Computed values

monoclinic CaGa₂O₄ (for T = 600 K) was studied in r²SCAN, where its lattice thermal conductivity within one 100 nm grain (a) equals 1.3 W/(m K), its lattice thermal conductivity within one 100 nm grain (b) equals 1.4 W/(m K) and its lattice thermal conductivity within one 100 nm grain (c) equals 1.5 W/(m K).
CsTbCdTe3 (Cmcm) (at 300 K) was studied in r2SCAN+rVV10, where its lattice thermal conductivity within one 100 nm grain (a) equals 1.2 W/(m K), its lattice thermal conductivity within one 100 nm grain (b) equals 0.37 W/(m K) and its lattice thermal conductivity within one 100 nm grain (c) equals 0.91 W/(m K).
Within r2SCAN+rVV10, orthorhombic Sc₂TeS₂ (Immm) (for T = 300 K) is found to have a lattice thermal conductivity within one 100 nm grain (a) of 4.7 W/(m K), a lattice thermal conductivity within one 100 nm grain (b) of 5.2 W/(m K) and a lattice thermal conductivity within one 100 nm grain (c) of 2.8 W/(m K).
rhombohedral Ba₄HfO₆ (R3̄c) (for T = 300 K) was studied in r²SCAN, where its lattice thermal conductivity within one 100 nm grain (a) equals 1.6 W/(m K), its lattice thermal conductivity within one 100 nm grain (b) equals 1.6 W/(m K) and its lattice thermal conductivity within one 100 nm grain (c) equals 2.5 W/(m K).
Within r2SCAN+U, rhombohedral MgNiCo₃O₈ (R3̄m) (for T = 300 K) is found to have a lattice thermal conductivity within one 100 nm grain (a) of 15 W/(m K), a lattice thermal conductivity within one 100 nm grain (b) of 15 W/(m K) and a lattice thermal conductivity within one 100 nm grain (c) of 5.3 W/(m K).
anti-NiAs-type NbN (for T = 600 K) was studied in r²SCAN (remark: metallic, and in good metals electrons carry most of the heat; by r2SCAN, their part is 41 W/(m K) at 300 K; the lattice part leaves out scattering by electrons, so may be too high), where its lattice thermal conductivity within one 100 nm grain (a) equals 36 W/(m K), its lattice thermal conductivity within one 100 nm grain (b) equals 36 W/(m K) and its lattice thermal conductivity within one 100 nm grain (c) equals 24 W/(m K).
calcite-type InBO₃ (for T = 300 K) was studied in r²SCAN, where its lattice thermal conductivity within one 100 nm grain (a) equals 10 W/(m K), its lattice thermal conductivity within one 100 nm grain (b) equals 10 W/(m K) and its lattice thermal conductivity within one 100 nm grain (c) equals 8.8 W/(m K).
Within r²SCAN, triclinic LuWO₄Cl (P1̄) (for T = 300 K) is found to have a lattice thermal conductivity within one 100 nm grain (a) of 1.9 W/(m K), a lattice thermal conductivity within one 100 nm grain (b) of 2.2 W/(m K) and a lattice thermal conductivity within one 100 nm grain (c) of 2.0 W/(m K).
NiMnSc2O6 (P21/c) (at 600 K) was studied in r2SCAN+U, where its lattice thermal conductivity within one 100 nm grain (a) equals 2.7 W/(m K), its lattice thermal conductivity within one 100 nm grain (b) equals 2.8 W/(m K) and its lattice thermal conductivity within one 100 nm grain (c) equals 2.4 W/(m K).
tetragonal CsBa₂SnS₄Cl (I4/mcm) (for T = 600 K) was studied in r2SCAN+rVV10, where its lattice thermal conductivity within one 100 nm grain (a) equals 0.50 W/(m K), its lattice thermal conductivity within one 100 nm grain (b) equals 0.50 W/(m K) and its lattice thermal conductivity within one 100 nm grain (c) equals 0.73 W/(m K).
Within r²SCAN, monoclinic BaCa(HPO₄)₂ (P2₁/c) (for T = 300 K) is found to have a lattice thermal conductivity within one 100 nm grain (a) of 0.96 W/(m K), a lattice thermal conductivity within one 100 nm grain (b) of 1.5 W/(m K) and a lattice thermal conductivity within one 100 nm grain (c) of 1.1 W/(m K).
orthorhombic ZnPdPt₂O₆ (Cmmm) (for T = 300 K) was studied in r²SCAN, where its lattice thermal conductivity within one 100 nm grain (a) equals 8.2 W/(m K), its lattice thermal conductivity within one 100 nm grain (b) equals 7.4 W/(m K) and its lattice thermal conductivity within one 100 nm grain (c) equals 16 W/(m K).
Within r2SCAN+U, monoclinic Ca₂Ni₃O₈ (C2/m) (for T = 300 K) is found to have a lattice thermal conductivity within one 100 nm grain (a) of 8.3 W/(m K), a lattice thermal conductivity within one 100 nm grain (b) of 12 W/(m K) and a lattice thermal conductivity within one 100 nm grain (c) of 13 W/(m K).
Within r²SCAN, Ag2Mg2TeO6 (C2/m) (at 600 K) is found to have a lattice thermal conductivity within one 100 nm grain (a) of 3.5 W/(m K), a lattice thermal conductivity within one 100 nm grain (b) of 3.2 W/(m K) and a lattice thermal conductivity within one 100 nm grain (c) of 4.2 W/(m K).
Within r²SCAN, rhombohedral InAsO₃ (R3m) (for T = 300 K) is found to have a lattice thermal conductivity within one 100 nm grain (a) of 4.6 W/(m K), a lattice thermal conductivity within one 100 nm grain (b) of 4.6 W/(m K) and a lattice thermal conductivity within one 100 nm grain (c) of 2.8 W/(m K).
NASICON-type SrTi₄(PO₄)₆ (for T = 300 K) was studied in r²SCAN, where its lattice thermal conductivity within one 100 nm grain (a) equals 1.3 W/(m K), its lattice thermal conductivity within one 100 nm grain (b) equals 1.3 W/(m K) and its lattice thermal conductivity within one 100 nm grain (c) equals 1.5 W/(m K).
RbPd2O3 (R-3m) (at 300 K) was studied in r²SCAN, where its lattice thermal conductivity within one 100 nm grain (a) equals 6.6 W/(m K), its lattice thermal conductivity within one 100 nm grain (b) equals 6.6 W/(m K) and its lattice thermal conductivity within one 100 nm grain (c) equals 1.5 W/(m K).
Within r²SCAN, triclinic Y₄Zr₃O₁₂ (P1̄) (for T = 300 K) is found to have a lattice thermal conductivity within one 100 nm grain (a) of 4.1 W/(m K), a lattice thermal conductivity within one 100 nm grain (b) of 4.6 W/(m K) and a lattice thermal conductivity within one 100 nm grain (c) of 3.6 W/(m K).
orthorhombic Mg₂BN₂Cl (Pbca) (for T = 300 K) was studied in r²SCAN, where its lattice thermal conductivity within one 100 nm grain (a) equals 1.9 W/(m K), its lattice thermal conductivity within one 100 nm grain (b) equals 2.1 W/(m K) and its lattice thermal conductivity within one 100 nm grain (c) equals 2.3 W/(m K).
InPO4 (Pnma) (at 300 K) was studied in r²SCAN, where its lattice thermal conductivity within one 100 nm grain (a) equals 3.0 W/(m K), its lattice thermal conductivity within one 100 nm grain (b) equals 3.1 W/(m K) and its lattice thermal conductivity within one 100 nm grain (c) equals 2.5 W/(m K).
rhombohedral SrNi₂TeO₆ (R3) (for T = 600 K) was studied in r2SCAN+U, where its lattice thermal conductivity within one 100 nm grain (a) equals 1.9 W/(m K), its lattice thermal conductivity within one 100 nm grain (b) equals 1.9 W/(m K) and its lattice thermal conductivity within one 100 nm grain (c) equals 1.8 W/(m K).
Within r²SCAN, triclinic Ba₂CrN₃ (P1̄) (for T = 300 K) is found to have a lattice thermal conductivity within one 100 nm grain (a) of 1.7 W/(m K), a lattice thermal conductivity within one 100 nm grain (b) of 2.0 W/(m K) and a lattice thermal conductivity within one 100 nm grain (c) of 2.1 W/(m K).
Within r2SCAN+rVV10, orthorhombic CaLaAgTe₂Se (Cmcm) (for T = 300 K) is found to have a lattice thermal conductivity within one 100 nm grain (a) of 1.0 W/(m K), a lattice thermal conductivity within one 100 nm grain (b) of 0.53 W/(m K) and a lattice thermal conductivity within one 100 nm grain (c) of 0.65 W/(m K).
Within r2SCAN+rVV10, hexagonal Eu₄OCl₆ (P6₃mc) (for T = 300 K) is found to have a lattice thermal conductivity within one 100 nm grain (a) of 0.71 W/(m K), a lattice thermal conductivity within one 100 nm grain (b) of 0.71 W/(m K) and a lattice thermal conductivity within one 100 nm grain (c) of 0.66 W/(m K).
trigonal Ca₂SnBr₆ (P3̄1m) (for T = 300 K) was studied in r2SCAN+rVV10, where its lattice thermal conductivity within one 100 nm grain (a) equals 1.0 W/(m K), its lattice thermal conductivity within one 100 nm grain (b) equals 1.0 W/(m K) and its lattice thermal conductivity within one 100 nm grain (c) equals 0.35 W/(m K).
TlTbP2Se6 (P21) (at 300 K) was studied in r2SCAN+rVV10, where its lattice thermal conductivity within one 100 nm grain (a) equals 0.56 W/(m K), its lattice thermal conductivity within one 100 nm grain (b) equals 0.61 W/(m K) and its lattice thermal conductivity within one 100 nm grain (c) equals 0.34 W/(m K).
Within r²SCAN, PbFCl-type CaClF (for T = 300 K) is found to have a lattice thermal conductivity within one 100 nm grain (a) of 4.0 W/(m K), a lattice thermal conductivity within one 100 nm grain (b) of 4.0 W/(m K) and a lattice thermal conductivity within one 100 nm grain (c) of 1.8 W/(m K).
NiSiSe3 (C2/m) (at 300 K) was studied in r2SCAN+rVV10, where its lattice thermal conductivity within one 100 nm grain (a) equals 0.62 W/(m K), its lattice thermal conductivity within one 100 nm grain (b) equals 18 W/(m K) and its lattice thermal conductivity within one 100 nm grain (c) equals 0.76 W/(m K).
Within r²SCAN, trigonal PdSnF₆ (P3̄1c) (for T = 600 K) is found to have a lattice thermal conductivity within one 100 nm grain (a) of 1.5 W/(m K), a lattice thermal conductivity within one 100 nm grain (b) of 1.5 W/(m K) and a lattice thermal conductivity within one 100 nm grain (c) of 2.4 W/(m K).
Li2FeSiO4 (Pmn21) (at 600 K) was studied in r2SCAN+U, where its lattice thermal conductivity within one 100 nm grain (a) equals 5.0 W/(m K), its lattice thermal conductivity within one 100 nm grain (b) equals 2.5 W/(m K) and its lattice thermal conductivity within one 100 nm grain (c) equals 3.0 W/(m K).
Within r2SCAN+U, MgFe2PdO6 (R3) (at 600 K) is found to have a lattice thermal conductivity within one 100 nm grain (a) of 4.2 W/(m K), a lattice thermal conductivity within one 100 nm grain (b) of 4.2 W/(m K) and a lattice thermal conductivity within one 100 nm grain (c) of 4.8 W/(m K).
Within r2SCAN+rVV10, monoclinic CuSeO₃ (P2₁/c) (for T = 600 K) is found to have a lattice thermal conductivity within one 100 nm grain (a) of 1.8 W/(m K), a lattice thermal conductivity within one 100 nm grain (b) of 2.2 W/(m K) and a lattice thermal conductivity within one 100 nm grain (c) of 2.8 W/(m K).